Computed values

LiTaTeO6 (R3), (01-15) surface; r2SCAN+rVV10; surface energy: 1.59 J m⁻²
HfBe₈Sn₇As₁₆ (100) (I-4); r2SCAN; surface energy: 0.84 J m⁻²
In2AlSb3 (I-4m2), (116) surface; r2SCAN+rVV10; surface energy: 0.61 J m⁻²
BaCu4As2 (R-3m), (0001) surface; r2SCAN; surface energy: 0.84 J m⁻²
Ag8PbCd15Ga8S32 (P1), (1-11) surface; r2SCAN; surface energy: 0.39 J m⁻²
Cd₄BeS₅ (210) (I-4); r2SCAN+rVV10; surface energy: 0.60 J m⁻²
half-Heusler NbCoSn (111), non-spin-polarized; r2SCAN (remark: may be polar); surface energy: 2.17 J m⁻²
YMn15Ni16 (Fm-3m), (111) surface; r2SCAN; surface energy: 1.96 J m⁻²
ZrTi₃As₄ (10-11) (P3m1); r2SCAN; surface energy: 1.30 J m⁻²
chalcopyrite MgSiP₂ (110); r2SCAN; surface energy: 0.90 J m⁻²
cubic V₃Si (321); r2SCAN; surface energy: 2.63 J m⁻²
Sc₃Ir₂In₃ (21-30) (P-62m); r2SCAN; surface energy: 1.39 J m⁻²